Computed values

We ran harmonic transition-state theory on rev-vdW-DF2 on the step in which adsorbed CH2CH(CH)O and adsorbed O react to give adsorbed CH2CH(C)O and adsorbed OH on Mo(111) (remark: this method missed its lab check on barriers) and found that its log10 of the forward rate constant in s⁻¹ (200 °C, per site at unit coverages) is 2.8, its log10 of the forward rate constant in s⁻¹ (300 °C, per site at unit coverages) is 4.7, its log10 of the forward rate constant in s⁻¹ (400 °C, per site at unit coverages) is 6.0 and its log10 of the backward rate constant in s⁻¹ (300 °C, per site at unit coverages) is 3.6.
When the reaction NH2* + O* → NH* + OH* on Pt(111) is calculated with harmonic transition-state theory on rev-vdW-DF2 (remark: this method missed its lab check on barriers), the log10 of the forward rate constant in s⁻¹ (200 °C, per site at unit coverages) is 4.0, the log10 of the forward rate constant in s⁻¹ (300 °C, per site at unit coverages) is 5.6, the log10 of the forward rate constant in s⁻¹ (400 °C, per site at unit coverages) is 6.7 and the log10 of the backward rate constant in s⁻¹ (300 °C, per site at unit coverages) is 4.5.
When the reaction CH2C(O)CHC(CH2)O* → CH2C(CH)O* + CH2CO* on Ru(10-15) is calculated with harmonic transition-state theory on rev-vdW-DF2 (remark: this method missed its lab check on barriers), the log10 of the forward rate constant in s⁻¹ (200 °C) is 2.5, the log10 of the forward rate constant in s⁻¹ (300 °C) is 4.4, the log10 of the forward rate constant in s⁻¹ (400 °C) is 5.8 and the log10 of the backward rate constant in s⁻¹ (300 °C, per site at unit coverages) is 5.5.
When the reaction SiClF2* → SiF2* + Cl* on Si-terminated hexagonal MoSi2(10-11) is calculated with harmonic transition-state theory on RPBE//rev-vdW-DF2 (remark: the saddle has no imaginary mode on a rigid slab), the log10 of the forward rate constant in s⁻¹ (200 °C) is 10.6, the log10 of the forward rate constant in s⁻¹ (300 °C) is 10.9, the log10 of the forward rate constant in s⁻¹ (400 °C) is 11.1 and the log10 of the backward rate constant in s⁻¹ (300 °C, per site at unit coverages) is 7.4.
When surface decomposition of CH3OH* to CH3O* + H* on the Al termination of Al3Ti(110) is calculated with harmonic transition-state theory on rev-vdW-DF2 (remark: this method missed its lab check on barriers), the log10 of the forward rate constant in s⁻¹ (200 °C) is 9.0, the log10 of the forward rate constant in s⁻¹ (300 °C) is 9.7, the log10 of the forward rate constant in s⁻¹ (400 °C) is 10.2, the log10 of the backward rate constant in s⁻¹ (300 °C, per site at unit coverages) is 1.4 and the log10 of the reaction probability per collision from the gas (300 °C) is -0.8.
When the step in which adsorbed CHCCHC and adsorbed O react to give adsorbed CCHCC and adsorbed OH on Ir(211) is calculated with harmonic transition-state theory on r2SCAN+rVV10//rev-vdW-DF2 (remark: the same calculation in rev-vdW-DF2 missed its lab check on barriers), the log10 of the forward rate constant in s⁻¹ (200 °C, per site at unit coverages) is -4.5, the log10 of the forward rate constant in s⁻¹ (300 °C, per site at unit coverages) is -1.4, the log10 of the forward rate constant in s⁻¹ (400 °C, per site at unit coverages) is 0.8 and the log10 of the backward rate constant in s⁻¹ (300 °C, per site at unit coverages) is 1.3.
We ran harmonic transition-state theory on optB88-vdW//rev-vdW-DF2 on the step from cyclo[CCH2CH2CH(O)CHCH2CH2CH]* and O* (initial state) to cyclo[CCH(O)CH2CH2CCHCH2CH2]* and OH* (final state) on the Rh(111) facet (remark: the same calculation in rev-vdW-DF2 missed its lab check on barriers) and found that its log10 of the forward rate constant in s⁻¹ (200 °C, per site at unit coverages) is 1.9, its log10 of the forward rate constant in s⁻¹ (300 °C, per site at unit coverages) is 3.9, its log10 of the forward rate constant in s⁻¹ (400 °C, per site at unit coverages) is 5.3 and its log10 of the backward rate constant in s⁻¹ (300 °C, per site at unit coverages) is 2.7.
When SiH2Cl(a) → SiH2(a) + Cl(a) on the (110) face of CsCl-prototype RuSi terminated by both Ru and Si is calculated with harmonic transition-state theory on optB88-vdW//rev-vdW-DF2 (remark: the same calculation in rev-vdW-DF2 missed its lab check on barriers), the log10 of the forward rate constant in s⁻¹ (200 °C) is 4.3, the log10 of the forward rate constant in s⁻¹ (300 °C) is 5.9, the log10 of the forward rate constant in s⁻¹ (400 °C) is 6.9 and the log10 of the backward rate constant in s⁻¹ (300 °C, per site at unit coverages) is 10.9.